Calculated properties

Q: What does MACE-MPA-0 (machine-learned potential) give for NiAs2 [Fm-3m, No. 225] (+0.5% uniaxial strain parallel to [110])?
A: The E_strained − E_unstrained is 0.060 meV/atom and the longitudinal stress in uniaxial tension (+) or compression (−) is 0.233 GPa.

Task: estimate the PET-OMAD-S (machine-learned potential) result for wurtzite AlP.
Answer: lowest zone-center optical phonon frequency (negative if imaginary) 95.34 1/cm